Simulation summary

Compound, Case, Theory, Remark, "pre-reaction co-adsorption energy of both molecules, negative if bound [eV]", Reaction energy with reactants and products at infinite separation [eV], "Reaction energy at the best site found, after byproduct desorption and relative to the separated reactants [eV]", Reaction energy from isolated reactants to adsorbed products (before desorption) [eV], Combined desorption energy of both gaseous products [eV]
α-cristobalite SiO2(101) with 4.9 single silanols per nm², "reaction O-W(NtBu)2(NMe2)* + H2O + H2O → O-W(NtBu)2(OH)* + HNMe2 + H2O (co-reactant's ligand exchange; following O-H* + W(NtBu)2(NMe2)2 → O-W(NtBu)2(NMe2)* + HNMe2; the grafted W is bonded to one O of the surface), 1.63 nm² cell", r2SCAN+rVV10, not checked against measurements, -0.64, 0.09, -0.02, -1.46, 1.56